ScTiZr₆Cu₄ in I4mm, No. 107 by r2SCAN+SOC → electronic density of states near the Fermi level (within about 0.4 eV) 0.691 states/eV per atom
NbV2B6 in P6/mmm by GGA-PBEsol → V/N 8.2 Å3/atom
YTaN2 in P63/mmc by MACE-MPA-0 (machine-learned potential) → lowest Γ-point phonon frequency excluding acoustic modes (imaginary reported as negative) 92.86 cm^-1
YZnNiGe₂ in I4̄m2, No. 119 by r2SCAN meta-GGA → electronic density of states near the Fermi level (within about 0.2 eV) 0.222 states/eV per atom
CuHg2InTeS3 in P1, on the lattice of CuHg2GaTeS3 by r2SCAN meta-GGA → average nearest-neighbor distance ⟨dNN⟩ 2.377 Å, In-site bond length averaged over the 4 nearest neighbours 2.532 Å
La₂W₄Pb₂SiGeC₂ in I4mm, No. 107 by MACE-MPA-0 (machine-learned potential) → ΘD (elastic) 302.6 K
LiAgNb₂O₆ in R3, No. 146 by GGA-PBEsol → largest normal-mode wavenumber at the simulation cell's Brillouin-zone center 868.0 cm^-1
WAl in I4₁/amd, No. 141 by HSE06 hybrid DFT (remark: doubtful: it includes the strain energy of another functional's geometry) → total energy with respect to the P4/nmm structure 66.06 meV atom⁻¹